Calculated properties

formula & space group & system & functional & remark & result \\
\hline
beta-Ga2O3 & - & (V_O–Zr_Ga) defect complex, 6 O around the Ga site (mean 2.00 Å) and 3 Ga around the O site (mean 1.87 Å), M = 1 μ_B for charge +2, 0 μ_B for charge +1, charge +2 in its metastable form & HISS & one charge is never the lowest (negative U); the pair isn't bound at some charges; such values missed their lab check & emission FWHM at 0 K for electron capture in charge state +2 0.56 eV \\
hydroxylated (101) face of α-cristobalite SiO2 with 4.9 OH nm⁻² present as single silanols & - & band of the O-H stretch of OH bonded to Si (one mode per cell) at the reacting site after the step O-HfI3* + H2O → O-HfI2(OH)* + HI (earlier: HfI4 binds at O-H and loses I as HI), lateral cell size 1.6 nm² & DFT-PBEsol & the product may have lower forms & mean internuclear distance r of the bonds taking part in the stretch 0.977 angstrom \\
luzonite Ga0.75Al0.25As & - & Ag_Al, chemically ordered alloy & DFT (r2SCAN) & - & QTAIM charge of the Ag atom with the defect in the -1 charge state 0.08 e; QTAIM charge of the Ag atom with the defect in the -2 charge state 0.04 e \\
reaction Ru(cymene)(tmm)* → Ru(tmm)* + cymene* on Ru(0001) precovered with 3.8 NH per nm² & - & 1.59 nm² cell, cymene: p-cymene, tmm: trimethylenemethane & rev-vdW-DF2 & this method missed its lab check on clean surfaces' barriers; the path may rise further; any barrier to entering the layer is left out; only an estimate, as no saddle converged & transition-state energy relative to the gas-phase reactant 0.26 eV \\
Si & Fd-3m & chromium replacing silicon at the Frank partial dislocation bordering an inserted extra plane, Burgers vector 1/3⟨111⟩, line along ⟨110⟩, fault plane (111), core structure: 5/7 ring, with every atom fourfold, one defect per 15.4 Å of line & dielectric-dependent r²SCAN hybrid on r²SCAN geometries & the same calculation in r2SCAN missed its lab check & binding energy to the dislocation in charge state 0 (positive = attractive) 1.58 eV \\
a free-standing (100) film of 5 cation layers cut from antipolar orthorhombic (Pbca) Hf0.5Zr0.5O2 & - & indexed on a 10.0 × 5.2 × 5.1 Å cell, Hf and Zr in alternate planes, bare & PBEsol on r²SCAN+rVV10 geometries & not checked against measurements; it may have no barrier to the lower form; only metastable & surface energy (mean of both faces) 1.93 J/m²; total energy relative to the bulk m-phase (P21/c) 678.1 meV per cation; magnitude of the vacuum potential step across the slab 0.30 eV \\
alpha-Al2O3 & R-3c & Zn on Al's site next to interstitial H, net spin 0 μB at charge 0 and 1 μB at charge -1, in a metastable form at charge -1 & r²SCAN + one-dimensional multiphonon theory with HSE06 coupling & one charge is never the lowest (negative U); one vibration describes it poorly; from an extrapolated curve; such values missed their lab check badly, and real capture can be far faster & direct MPE electron capture cross section at 300 K (initial charge 0) 1.1e-24 cm² \\
amorphous phase of In-Ga-Zn-O with 1:4:1 cation stoichiometry & - & Ga atom (bonded to 4 O; to 5 O without the defect; 2.79 Å from the defect) at interstitial H (charge -1; as a hydroxyl; nearest metals Ga at 2.2 Å, Ga at 2.7 Å, Ga at 2.7 Å, Ga at 2.8 Å and In at 3.0 Å) & DFT (r2SCAN) & such values missed their lab check; a learned potential made the glass; metals trap two of the electrons, and in HSE06 such forms are almost never as stable as charge +1; includes a lasting rearrangement of the glass & ⁷¹Ga quadrupole coupling C_Q (eQV_zz/h) 27.9 MHz; quadrupolar asymmetry parameter ηQ 0.40 \\
the aqueous cleavage of the Al-O bond of AlCl2(H2O)-OAl(OH)2(H2O) (a cluster model of Al2O3) by water & - & 3 further explicit waters, in pure water, hydrolysis & r²SCAN-D4/SMD//B3LYP-D4 & this method missed its lab check; includes the metal's uptake of water; the metal may hold too few waters; forms with a further bridge, which can be much lower, were left out & ΔG of the reactant complex vs. separated reactants (25 °C) -45.8 kJ mol⁻¹; Gibbs energy of activation Δ‡G from separated reactants (aluminum–oxygen bond cleavage, T = 25 °C) 1.1 kJ mol⁻¹; ΔGPC relative to isolated reactants (T = 25 °C) -31.3 kJ mol⁻¹ \\
low-density amorphous InGaZnO4 (5.24 g/cm³) & - & nearest metal to an H on metal at an O vacancy holding one H (charge -1; with two electrons trapped on metals) & LAK ΔSCF on r²SCAN geometries & not checked against measurements; a learned potential made the glass; some sites may ionize in a larger cell; some sites include a lasting rearrangement of the glass; most sites are probably less stable than at charge +1 & 1-standard-deviation spread of the Ga 2p XPS chemical shift over the 16 sites at which that atom is gallium 0.28 eV \\
hydroxylated monoclinic HfO2(-111), with 2.3 terminal OH and 2.3 bridging OH per nm² & - & band of the antisymmetric Mo-C stretch of C bonded to Mo and O (the lower in wavenumber of 2 such; 2 modes per cell) at the reacting site after the step Mo(CO)6 → Mo(CO)5* + CO, 1.3 nm² cell & rev-vdW-DF2 & such values missed their lab check in r2SCAN+rVV10; the product may have lower forms & intensity-weighted mean harmonic frequency 362 1/cm \\
β-Si3N4(0001) with 6.0 NH2/nm² and 6.0 NH/nm² & - & band of the antisymmetric N-C stretch of CH3 bonded to N (2 modes per cell) at the reacting site before the step N-Hf(NH2)(NMe2)2* + NH3 → N-Hf(NH2)2(NMe2)* + HNMe2 (earlier: Hf(NMe2)4 binds at N-H and loses NMe2 as HNMe2, then NH3 replaces the grafted group's NMe2 with NH2, releasing HNMe2), lateral cell size 1.5 nm² & r²SCAN+rVV10 & - & mean internuclear distance r of the bonds taking part in the stretch 1.446 angstrom; Cartesian interatomic force constant along the bond 20.4 eV/Å² \\